| Crystal | Space group | Case | Functional | Remark | Result |
|---|---|---|---|---|---|
| Pd₂In | Pnma | - | RPBE | not checked against measurements | ballistic conductance per area (across the (001) plane) 0.635 ×10¹⁵ S/m²; ballistic conductance per area (across the (100) plane) 0.399 ×10¹⁵ S/m²; ballistic conductance per area (across the (010) plane) 0.570 ×10¹⁵ S/m²; ballistic conductance per area (across the (110) plane) 0.516 ×10¹⁵ S/m²; ballistic conductance per area (across the (101) plane) 0.466 ×10¹⁵ S/m²; ballistic conductance per area (across the (011) plane) 0.622 ×10¹⁵ S/m² |
| Ni(111) (clean surface) | - | ordered monolayer of the carboxylic acid C7HF5O2 (R-COOH → RCOO* + ½ H2, R = pentafluorophenyl), 3.21 molecules per nm², 2 per cell | optB88-vdW on rev-vdW-DF2 geometries | this kind of calculation missed its lab check; such changes were mostly too negative; noisy by about 0.05 eV | change in work function on coating 0.13 eV |
| monoclinic ZrO₂ | - | Ge diffusing interstitially, path: the lowest for long-range travel within one plane, charge 0 | r²SCAN | a rival form or path lies close; not checked against measurements | migration barrier at a hydrostatic volume change of -1.5% 2.845 eV; migration barrier at a hydrostatic volume change of +1.5% 2.436 eV; migration barrier at -2% biaxial strain in the (001) plane 2.213 eV; migration barrier at +2% biaxial strain in the (001) plane 2.933 eV; migration barrier at -1% strain under uniaxial stress along [100] 2.653 eV; migration barrier at +1% strain under uniaxial stress along [100] 2.620 eV |
| a 4-atom Sb cluster on bare TiC(100) | - | lowest heaped or upright form | r2SCAN+rVV10 | - | shortest Sb-Sb distance within the cluster 2.81 Å; shortest distance to a surface C atom 2.16 Å; net Bader charge on the cluster 0.52 e; net Hirshfeld spin moment on the cluster 0.0 μB; adhesion energy against the free cluster frozen in this shape (positive if bound) 5.72 eV |